Simulation summary

formula & space group & method & computed band gap [eV] \\
\hline
SrPbZrTiO6 & I-4 & DFT-PBE & 2.5 \\